{"formula": "alpha-strontium cyanamide", "case": "electron transport", "xc": "HSE06 with spin–orbit coupling", "peak τ-scaled power factor σS²/τ at 300 K [×10¹⁰ W/(m K² s)]": 3.6, "peak τ-scaled power factor σS²/τ at 600 K [×10¹⁰ W/(m K² s)]": 9.9, "peak τ-scaled power factor σS²/τ at 900 K [×10¹⁰ W/(m K² s)]": 17}
{"formula": "K2Mg5Sn3", "sg": "I4/mmm, no. 139", "case": "p-type carriers", "xc": "HSE06 with spin–orbit coupling", "peak τ-scaled power factor σS²/τ at 300 K [×10¹⁰ W/(m K² s)]": 6.6, "peak τ-scaled power factor σS²/τ at 600 K [×10¹⁰ W/(m K² s)]": 5.4, "peak τ-scaled power factor σS²/τ at 900 K [×10¹⁰ W/(m K² s)]": 7.0}
{"formula": "CuGeLa3S7", "sg": "P63, no. 173", "case": "p-type carriers", "xc": "r2SCAN with spin–orbit coupling", "peak τ-scaled power factor σS²/τ at 300 K [×10¹⁰ W/(m K² s)]": 6.1, "peak τ-scaled power factor σS²/τ at 600 K [×10¹⁰ W/(m K² s)]": 7.4, "peak τ-scaled power factor σS²/τ at 900 K [×10¹⁰ W/(m K² s)]": 8.1}
{"formula": "Cs2O3Pb", "sg": "Cmcm, no. 63", "case": "electron transport", "xc": "r2SCAN with spin–orbit coupling", "peak τ-scaled power factor σS²/τ at 300 K [×10¹⁰ W/(m K² s)]": 2.9, "peak τ-scaled power factor σS²/τ at 600 K [×10¹⁰ W/(m K² s)]": 7.7, "peak τ-scaled power factor σS²/τ at 900 K [×10¹⁰ W/(m K² s)]": 13}